formula; symmetry; case; functional; volume [Å³/atom]
Pb₁₁Bi; Pmm2; under uniaxial strain of -1.6% in the [001] direction; PET-MAD-S 1.6 (machine-learned potential); 31.3
SnSiN2O; Cc; -; GGA-PBEsol; 15.1